{"formula": "fluorine interstitial (F_i) in a-In-Ga-Zn-O with In:Ga:Zn = 2:1:2", "case": "at a site where it rests at charge -1 as a fluoride ion, with F bonded to Ga at 2.09 Å, Zn at 2.10 Å, In at 2.35 Å, Fermi level at the conduction band minimum, against ½F2", "xc": "DD-PBE0", "remark": "a learned potential made the glass; not checked against measurements; one site in one model", "defect formation energy, q = -1 [eV]": -3.08}